First-principles data

orthorhombic ordered W<sub>0.5</sub>Mo<sub>0.5</sub>Se<sub>2</sub> (Amm2, #38)
functional: rev-vdW-DF2
E<sub>form</sub>: -0.62 eV per atom

hexagonal MoRuCo (P6<sub>3</sub>/mmc, #194)
functional: DFT (r2SCAN)
E<sub>form</sub>: 0.07 eV per atom

BeNa2SiTeSe3 (P1)
functional: PET-MAD-S 1.6 (machine-learned potential)
E<sub>form</sub>: -0.89 eV per atom

U2PN2 (P-3m1)
functional: DFT (LDA)
E<sub>form</sub>: -1.51 eV per atom

rhombohedral In<sub>3</sub>Al<sub>2</sub>N<sub>2</sub>P<sub>3</sub> (R3m, #160)
functional: WC
remark: doubtful: it includes the strain energy of another functional's geometry
E<sub>form</sub>: -0.30 eV per atom

Y2N3 (P-3m1)
functional: PET-OMat-S (machine-learned potential)
remark: doubtful: it relaxed to a cell whose proportions differ from the given one's by over 8%
E<sub>form</sub>: -0.61 eV per atom

trigonal Ba<sub>3</sub>CaSn<sub>2</sub>O<sub>9</sub> (P-3m1, #164)
functional: vdW-DF2
E<sub>form</sub>: -2.47 eV per atom

cubic Cs<sub>2</sub>TaBr<sub>6</sub> (Fm-3m, #225)
functional: DFT (PBEsol)
E<sub>form</sub>: -1.49 eV per atom

tetragonal Ti<sub>4</sub>Pt<sub>5</sub>Al (P4/mmm, #123)
functional: DFT (PBEsol)
E<sub>form</sub>: -0.96 eV per atom

trigonal TiVS<sub>2</sub> (P-31m, #162)
functional: MACE-MPA-0 (machine-learned potential)
E<sub>form</sub>: -1.14 eV per atom

Ge7Si6C3 (R3m)
functional: DFT (PBEsol)
E<sub>form</sub>: 0.40 eV per atom

hexagonal MgCdZnSe<sub>3</sub> (P6<sub>3</sub>mc, #186)
functional: hybrid DFT (HSE06)
E<sub>form</sub>: -0.99 eV per atom

rhombohedral FeMn<sub>2</sub>TiO<sub>6</sub> (R3, #146)
functional: DFT (r2SCAN)
E<sub>form</sub>: -2.31 eV per atom

CoMgIn3 (Pm-3m)
functional: OFR2
remark: doubtful: it includes the strain energy of another functional's geometry
E<sub>form</sub>: 0.10 eV per atom

tetragonal ordered Hf<sub>0.75</sub>Zr<sub>0.25</sub>O<sub>2</sub> (P-42m, #111)
functional: SevenNet-0 (machine-learned potential)
E<sub>form</sub>: -3.49 eV per atom

Cu4MgSn (C2/m)
functional: DFT (r2SCAN)
E<sub>form</sub>: 0.01 eV per atom